| Formula | Space group | Functional | Result |
|---|---|---|---|
| MgMnGe2O6 | P2_1/c | r²SCAN+U | volume 12 Å³/atom |
| C8H11N3O4Zn | P-1 | HSE06 | calculated least direct gap 4.16 eV; calculated band gap with spin-orbit coupling 4.16 eV |
| Mg2Sn2Bi | P2_1/m | r²SCAN+rVV10 | mean Bader charge (Mg) 1.49 e; mean Bader charge (Sn) -1.05 e; mean Bader charge (Bi) -0.87 e |
| Ta2Cr3Ge | R-3m | r²SCAN | unscreened plasma energy of free electrons 3.14 eV; least unscreened plasma energy over polarisations 3.00 eV; lowest plasmon 21.27 eV; sunlight absorbed by an opaque piece 39 %; daylight through a 10 nm film 15 %; width of hyperbolic range 0.00 eV |
| Rh2SiAs | Pmn2_1 | r²SCAN | states at the Fermi level per eV per atom of its element (Rh 4d) 0.16; states at the Fermi level per eV per atom of its element (Si 3p) 0.085; states at the Fermi level per eV per atom of its element (As 4s) 0.023; states at the Fermi level per eV per atom of its element (As 4p) 0.13 |
| La3Ni13B2 | P6/mmm | r²SCAN | mean Bader basin volume (La) 19.0 Å³; mean Bader basin volume (Ni) 12.8 Å³; mean Bader basin volume (B) 7.8 Å³ |
| Gd2TeO6 | P2_12_12_1 | r²SCAN | nearest neighbours (Te–O) 1.90 Å; nearest neighbours (Gd–O) 2.27 Å |
| CoGe2F6 | C2/c | HSE06 | calculated band gap 5.0 eV |